Simulation summary

Sc3Al5Ir4Co2Ni2 in Pm, No. 6 | HSE06 (remark: doubtful: it includes the strain energy of another functional's geometry) | E_mix (ref. Sc4Ir2CoNi and Al4Ir2CoNi, both R-3m): -113.2 meV per atom